1. a Si vacancy near the interface of Al2O3 on 4H-SiC(0001), 4.0 Å into the 4H-SiC from interface 2, the C face, (000-1), of 4H-SiC against Al2O3, at a site bonded to 4 C: DFT-HSE06 (remark: one site in one model; the defect moves or rebonds away from this site; includes a wider rearrangement of the stack; involves a charge that breaks a bond of the interface's own; not converged with the cell's size; this method missed its lab check) (-2/-3) charge transition level above the VBM of amorphous Al2O3 4.94 eV, (-2/-3) charge transition level below the CBM of amorphous Al2O3 0.50 eV